{"formula": "(001) orthorhombic SrSi2O5 surface", "sg": "Cmce", "case": "Sr termination above 2 O, from the bulk band edges", "xc": "DFT-HSE06", "electron affinity (EA) [eV]": -0.4}
{"formula": "(10-14) rhombohedral SrCaSeS surface", "sg": "R3m", "case": "SrCaSeS termination above SrCaSeS, from the bulk band edges", "xc": "r²SCAN+rVV10", "electron affinity (EA) [eV]": 2.2}
{"formula": "Ga2GeSe", "sg": "I-42d", "case": "(110) surface, ending in Ga over GeSe, from the bulk band edges", "xc": "DFT-HSE06", "electron affinity (EA) [eV]": 4.0}
{"formula": "(102) monoclinic Zn2Fe(PO4)2·4H2O surface", "sg": "P21/c", "case": "O termination above H, from the bulk band edges", "xc": "r²SCAN+U", "electron affinity (EA) [eV]": 3.0}
{"formula": "(100) monoclinic Sr2NbMoO6 surface", "sg": "C2/m", "case": "2 O termination above NbMo, from the bulk band edges", "xc": "r²SCAN+U", "electron affinity (EA) [eV]": 2.5}
{"formula": "BaSrMn2O6", "sg": "P63/mmc", "case": "(10-11) surface, ending in BaO2 (out of BaO3) over Sr, from the bulk band edges", "xc": "r²SCAN+U", "electron affinity (EA) [eV]": 2.4}
{"formula": "Be2SnGeP4", "sg": "I-4", "case": "(101) surface, ending in Be over P, from the bulk band edges", "xc": "DFT-r2SCAN", "electron affinity (EA) [eV]": 4.1}
{"formula": "(110) tetragonal Cu6TaNbS8 surface", "sg": "P-4m2", "case": "half a plane of Cu termination above 4 S, from the bulk band edges", "xc": "DFT-r2SCAN", "electron affinity (EA) [eV]": 2.9}
{"formula": "(011) orthorhombic AgAlTeSe surface", "sg": "I212121", "case": "Se termination above Al, from the bulk band edges", "xc": "DFT-HSE06", "electron affinity (EA) [eV]": 4.1}
{"formula": "Ag3FeF8", "sg": "P1", "case": "(100) surface, ending in Ag over 4 F, from the bulk band edges", "xc": "DFT-r2SCAN", "electron affinity (EA) [eV]": 7.0}
{"formula": "tetragonal silicon ditelluride (SiTe2)", "sg": "I-42d", "case": "(001) surface, half a plane of Te termination above Si, from the bulk band edges", "xc": "r²SCAN+rVV10", "electron affinity (EA) [eV]": 4.7}
{"formula": "YBiCu2O2S2", "sg": "P4mm", "case": "(100) surface, ending in BiCuOS over YCuOS, from the bulk band edges", "xc": "DFT-r2SCAN", "electron affinity (EA) [eV]": 3.5}
{"formula": "Sr5Ge2P6", "sg": "Pbam", "case": "(110) surface, ending in Sr over P, Sr and GeP, from the bulk band edges", "xc": "r²SCAN+rVV10", "electron affinity (EA) [eV]": 1.9}
{"formula": "(100) monoclinic Zn2Si2AsP3 surface", "sg": "C2", "case": "half a plane of AsP termination above ZnSi, from the bulk band edges", "xc": "DFT-HSE06", "electron affinity (EA) [eV]": 4.1}
{"formula": "(100) half-Heusler yttrium palladium bismuthide surface", "case": "half a plane of Pd termination above YBi, from the bulk band edges", "xc": "DFT-HSE06", "electron affinity (EA) [eV]": 3.3}
{"formula": "SrZrO3", "sg": "Pnma", "case": "(100) surface, ending in 2 O over SrO, from the bulk band edges", "xc": "DFT-r2SCAN", "electron affinity (EA) [eV]": 2.2}
{"formula": "(10-10) trigonal Y6MnSi2S14 surface", "sg": "P3", "case": "S termination above S and Y, from the bulk band edges", "xc": "DFT-HSE06", "electron affinity (EA) [eV]": 3.7}
{"formula": "(21-30) wurtzite copper monoiodide surface", "sg": "P63mc", "case": "CuI termination above CuI, from the bulk band edges", "xc": "DFT-HSE06", "electron affinity (EA) [eV]": 3.0, "expt.": "CuI (F-43m): electron affinity 3 eV"}
{"formula": "(001) monoclinic AgVP2O7 surface", "sg": "P21/c", "case": "2 O termination above P2O, 2 O and O, from the bulk band edges", "xc": "r²SCAN+U", "electron affinity (EA) [eV]": 7.2}
{"formula": "triclinic silver manganese phosphate (AgMnPO4)", "sg": "P-1", "case": "(010) surface, Ag termination above O (out of AgO), Ag (out of AgO) and PO, from the bulk band edges", "xc": "DFT-HSE06", "electron affinity (EA) [eV]": 2.9}
{"formula": "CaGa2S4", "sg": "Fddd", "case": "(001) surface, ending in half a plane of Ca over S, Ga2S2, S and Ca, from the bulk band edges", "xc": "DFT-HSE06", "electron affinity (EA) [eV]": 1.5}
{"formula": "(10-1) monoclinic WP3O9 surface", "sg": "Cc", "case": "P termination above O, from the bulk band edges", "xc": "DFT-HSE06", "electron affinity (EA) [eV]": 1.5}
{"formula": "(101) tetragonal yttrium oxide fluoride surface", "case": "F termination above O, from the bulk band edges", "xc": "DFT-r2SCAN", "electron affinity (EA) [eV]": -0.6}
{"formula": "(118) tetragonal Bi3O2S3 surface", "sg": "I4/mmm", "case": "S termination above Bi, Bi and O2S2, from the bulk band edges", "xc": "r²SCAN+rVV10", "electron affinity (EA) [eV]": 4.0}